Computed values

Formula & Symmetry & Theory & Result \\
\hline
IrCo$_3$ & P$\bar{6}$m2 & PBEsol & net moment 1.22 μB per atom \\
Y$_4$Sb$_2$S$_3$ & P$\bar{6}$m2 & PBE & energy of formation -1.56 eV per atom \\